calcium zinc oxide (CaZnO$_{2}$) in P4/mmm was studied in DFT (r2SCAN), where its V/N equals 11.8 A^3/atom. Within r2SCAN+rVV10, ZnInGeAs$_{3}$ in I$\bar{4}$2d is found to have a computed direct gap E$_{g}$^dir of 0.31 eV. Within DFT (r2SCAN), Fe$_{2}$Co$_{13}$ intermetallic in C2/m is found to have a highest magnetic moment on any atom of 2.96 Bohr magnetons, a μ$_{0M}$ of 2.14 T, an absolute spin polarisation at the Fermi level of 67 % and a magnetic energy difference ΔE = E$_{other}$ − E$_{FM}$ (lowest-energy other order) of 83 meV per magnetic atom. PtSbTe in Pbca was studied in r2SCAN+rVV10, where its V/N equals 24.2 A^3/atom.